When Cd2SnSe2Te (C2/m) is calculated with HSE12s, the volume is 26 Å³/atom.
When the Y-Rh-Au-Cu compound YRhAuCu (Pmmm) is calculated with MACE-MPA-0 (machine-learned potential) (remark: without LO-TO splitting), the highest zone-center phonon is 192 cm-1.
We ran HSE06 hybrid DFT on HfZr2O3 (P-62c) and found that its formation energy is -2.7 eV/atom.
We ran DFT (PBEsol) on ordered InP0.6As0.4 (R3m) and found that its formation energy is -0.2 eV/atom.
We ran r2SCAN meta-GGA on Cs2H2SSe (Pm) and found that its volume is 33 Å³/atom.
We ran DFT (PBEsol) on Al5N2P2Sb (R3m) (+2.25% uniaxial strain along [11-20]) and found that its computed band gap is 0.0 eV.
When Cs6OSe2 (P-3m1) is calculated with DFT-LDA, the computed band gap is 1.6 eV.
We ran r2SCAN meta-GGA on ZrTi2NbGe2 (zirconium titanium niobium germanide) (P4mm) and found that its density is 6.841 g/cm³, its mean distance to the nearest neighbour is 2.689 Å, its lattice constant a is 3.732 Å, its lattice constant c is 7.408 Å and its mean distance from the Nb site to its 5 nearest neighbours is 2.755 Å.